Computed values

K3Na3Sb2AsH3 [R3, #146] by optB88-vdW -> CBM effective mass 0.21 m₀